DFT-HSE06 run on (V_N + 2H) defect near the interface of Al2O3 with the Al0.25Ga0.75N(0001) substrate, in the Al0.25Ga0.75N, 1.5 Å away from interface 1 with Al2O3, gallium face (0001) (remark: one site in one model; the defect moves or rebonds away from this site; not checked against measurements) finished: binding energy (positive if bound) relative to 2 separate atoms of interstitial H 5.0 Å into the Al0.25Ga0.75N (Fermi level at the CBM of Al0.25Ga0.75N) = 2.92 eV